Task: estimate the HSE result for GaRu3Ti2 in P4/mmm, tetragonal.
Answer: calculated energy gap 0.0 eV

Q: What does r²SCAN give for ordered Mg0.5Cd0.25Zn0.25O in Cm, monoclinic?
A: The volume per atom is 13 A^3/atom.